Crystal & Space group & Case & Functional & Bond length H-O (at the defect) [Å] & Distance H···O (to the nearest acceptor that the defect's H faces) [Å] \\
\hline
tetragonal SnO & - & pair made of a Sn vacancy defect and a H interstitial, -1 charge state, slightly distorted from Cs to C1 symmetry & HSE06 at r2SCAN's lattice & 0.968 & 2.363 \\
zircon-type ZrSiO$_4$ & - & pair made of a Zr vacancy defect and a H interstitial, C1 geometry, q = -3 & RPBE at r2SCAN's lattice & 0.982 & 2.086 \\
α-quartz GeO$_2$ & P3$_1$21 & pair made of Hf substituting for Ge and a H interstitial, C1 geometry, q = +1 & PBEsol at r2SCAN's lattice & 1.048 & 1.517 \\